Simulation summary

DD-PBE0 on HSE06 geometries gives a silicon-on-carbon antisite defect complexed with vanadium incorporated on the silicon sublattice in 4H-silicon carbide (4H polytype, charge +2, spin 1/2, on the hexagonal site of C and the hexagonal site of Si, about Cs symmetry, nucleus: V with 4 C at 2.14 to 2.39 Å and 6 Si at 2.17 to 2.64 Å, part of the defect and with the most spin) (remark: transition-metal guests' couplings missed their lab check; the orbital term is left out, and may be large) an isotropic ⁵¹V hyperfine coupling a of -47.8 MHz and an axial ⁵¹V hyperfine coupling b (A∥ = a + 2b) of -61.7 MHz.
r2SCAN gives a substrate-free layer, 0.8 nm thick, parallel to the (100) plane of copper dialuminide (space group I4/mcm) (8 atomic layers, both faces Al-terminated and cut 1.09 Å above the next Al layer, with 3.5 H atoms/nm² adsorbed in an ordered layer on the top face) (remark: not checked against measurements) an adsorption energy per H atom (against ½ H2, negative if bound, without zero-point energy) of -0.07 eV.